First-principles data

Fe1 Ge2 Li1 O6 [C2/c] | r²SCAN+U | net magnetization 0.00 μB/atom
Br4 I2 Mo1 Rb2 [C2/m] | r²SCAN+U+rVV10 | net magnetization 0.00 μB/atom